Computed values

1. hydroxyl-terminated m-HfO2 (-111), 2.3 terminal plus 2.3 bridging OH per nm², at a HF coverage of 6.1 per nm², simulation cell with a 1.31 nm² cross-section parallel to the surface: r2SCAN+rVV10 (remark: a rebuilt layer, which a real surface needn't reach) avg. Bader partial charge, added H on 1 O 0.65 e, average H–O distance for added H with 1 bonded O neighbours 0.985 Å
2. a rearranged form of amorphous Si3N4 with NH2 and NH, after adsorbing 6.9 HCl per nm², 1.16 nm² cell: r2SCAN+rVV10 (remark: a rebuilt layer, which a real surface needn't reach; one patch of a glass that a learned potential made) avg. Bader partial charge, added Cl on 1 Si -0.79 e, average Cl–Si distance for added Cl with 1 bonded Si neighbours 2.064 Å
3. mixed H/I-terminated Si(100)-(2×1), made from the one-H-per-dimer-atom surface by replacing 3.4 H per nm² with I, simulation cell with a 1.18 nm² cross-section parallel to the surface: r2SCAN+rVV10 avg. Bader partial charge, added I on 1 Si -0.54 e, average I–Si distance for added I with 1 bonded Si neighbours 2.471 Å